Computed values

Task: estimate the r2SCAN+D3(BJ)-ATM result for Be substituting for Al in delafossite CuAlO2 (R-3m) (1 in 7).
Answer: net spin magnetic moment per cell 1 Bohr magnetons and highest spin magnetic moment among all atomic sites 0.142 Bohr magnetons

Q: What does r2SCAN+SOC give for I substituting for S (next to 2 Mo and 1 V) in a sheet of MoVS4 (1 in 24)?
A: The D(E) averaged from about 0.4 eV below to about 0.4 eV above EF is 0.428 states/eV per atom.

Q: What does DFT-LDA give for ordered InAs0.875Sb0.125 (#121)?
A: The calculated energy separation between the highest filled and lowest empty states is 0.000 eV.

Q: What does OFR2 give for the point defect Cl_Te (next to 3 Pd) in PdHfTe4 (#164) (1 out of 16)?
A: The D(E) averaged from about 0.4 eV below to about 0.4 eV above EF is 0.387 states/eV per atom.

Q: What does GAM give for the point defect Mn_Ru in RuI3 (ruthenium(III) iodide) (#193) (1 out of 6)?
A: The D(E) averaged from about 0.4 eV below to about 0.4 eV above EF is 0.978 states/eV per atom, the DOS spin polarization near EF is 8.08 %, the net spin magnetic moment per cell is 4.643 Bohr magnetons and the highest spin magnetic moment among all atomic sites is 4.144 Bohr magnetons.

Task: estimate the GGA-PBEsol result for the neutral point defect V_Ag (site 1 of 2) in Zn8Ag4La (#12) (supercell size: 26 atoms).
Answer: average outward relaxation of the first-neighbor shell around the defect -0.104 Å and max. displacement of host atoms 0.149 Å

Task: estimate the r²SCAN result for the neutral point defect Ru_W in RuW2B2 (#127) (supercell size: 30 atoms).
Answer: D(E) averaged from about 0.4 eV below to about 0.4 eV above EF 0.491 states/eV per atom

Q: What does HSE give for Nb substituting for Ta in D022 TaPd3 (I4/mmm) (1 in 9)?
A: The substitution energy is 0.26 eV.

Task: estimate the HSE result for PtCaP(110) (#26) (7.7 Å thick layer).
Answer: calculated Eg^dir 0.338 eV

Task: estimate the r²SCAN result for the neutral point defect V_C in MgK2C2O6 (#166) (supercell size: 33 atoms).
Answer: net spin magnetic moment per cell 2 Bohr magnetons and highest spin magnetic moment among all atomic sites 0.868 Bohr magnetons

Q: What does HSE06+D3(BJ) give for NbZrTe4 (#12)?
A: The D(E) averaged from about 0.4 eV below to about 0.4 eV above EF is 0.446 states/eV per atom.

Task: estimate the GGA-PBEsol result for GaAgPtMg(110) (#216) (6.7 Å thick layer).
Answer: specific surface energy 0.99 J/m2

Task: estimate the DFT-LDA result for Al3Co3Si4 (#229).
Answer: D(E) averaged from about 0.4 eV below to about 0.4 eV above EF 0.290 states/eV per atom

Q: What does HISS give for the neutral point defect Vac_V (14-fold site) in CrW3V4 (#123) (supercell size: 32 atoms)?
A: The D(E) averaged from about 0.4 eV below to about 0.4 eV above EF is 0.687 states/eV per atom.

Task: estimate the r2SCAN+D3(BJ) result for RhAuGa3 (C2/m).
Answer: D(E) averaged from about 0.2 eV below to about 0.2 eV above EF 0.330 states/eV per atom

Q: What does r²SCAN give for the point defect Al_Zn in Zn2Ti3O (#213) (1 out of 8)?
A: The D(E) averaged from about 0.4 eV below to about 0.4 eV above EF is 0.790 states/eV per atom.

Q: What does GGA-PBEsol give for the (11-20) surface of WMoSi2C4 (P3m1) (7.7 Å film)?
A: The CBM depth below vacuum is 4.77 eV.

Q: What does r2SCAN+rVV10 give for Cu3La2Si(10-10) (#194) (14.3 Å thick layer)?
A: The specific surface energy is 1.19 J/m2.

Task: estimate the PET-MAD-S 1.6 (machine-learned potential) result for HgAg2SiS3Te (#8).
Answer: K0 47 GPa

Q: What does r²SCAN give for TlGdTe2(11-20) (#166) (8.8 Å thick layer)?
A: The total magnetic moment per atom is 1.75 μ_B/atom.

Task: estimate the optB88-vdW result for Rb substituting for Sr (site 2 of 3) in Sr3Mn2FeO9 (P3m1) (1 in 9).
Answer: D(E) averaged from about 0.4 eV below to about 0.4 eV above EF 0.298 states/eV per atom, DOS spin polarization near EF 11.57 %, net spin magnetic moment per cell 11 Bohr magnetons and highest spin magnetic moment among all atomic sites 2.749 Bohr magnetons

Q: What does r²SCAN give for the point defect As_Sb in CdRaSbF (#129) (1 out of 8)?
A: The substitution energy is -0.15 eV.

Q: What does TM give for B2PSb(11-20) (#160) (3.5 Å thick layer)?
A: The CBM depth below vacuum is 4.14 eV.

Task: estimate the optB86b-vdW result for Zn substituting for Al in Cu2TlAlSe4 (I-4) (1 in 4) (remark: doubtful: it includes the strain energy of another functional's geometry).
Answer: substitution energy 0.90 eV